Simulation summary

According to PET-OMat-S (machine-learned potential), VNb5Sn2 (P-4m2) (-0.8% biaxial strain in the (100) plane) has an average volume per atom of 18.3 A^3/atom. According to PBEsol, Al3In4Sb7 (R3m, rhombohedral) has an average volume per atom of 32.3 A^3/atom.